DFT results

r2SCAN run on ordered Mg₀.₃₇₅Cd₀.₁₂₅Zn₀.₅S in Pm, #6, aluminum on the zinc site (site 3 of 4), doped with 25% aluminum finished: theoretical largest eigenvalue gap in the neighborhood of the Fermi level = 2.470 eV, theoretical energy gap between occupied and unoccupied states = 0.000 eV
HSE06@PBE run on yttrium sesquioxide (Y₂O₃) in R3̄c, #167 finished: theoretical largest eigenvalue gap in the neighborhood of the Fermi level = 6.129 eV, theoretical energy gap between occupied and unoccupied states = 6.129 eV [experiment: Y2O3 (Ia-3): band gap 5.6 eV (approximate)]
PBE run on SnGe3Si2N8 in Pm, neutral N vacancy (site 2 of 8), 28-atom cell finished: theoretical largest eigenvalue gap in the neighborhood of the Fermi level = 0.536 eV, theoretical energy gap between occupied and unoccupied states = 0.000 eV
r2SCAN run on lithium chromate(V) (Li₃CrO₄) in Pmn2₁, #31, neutral lithium vacancy defect (site 2 of 2), periodic cell with 32 atoms finished: theoretical largest eigenvalue gap in the neighborhood of the Fermi level = 2.465 eV, theoretical energy gap between occupied and unoccupied states = 0.000 eV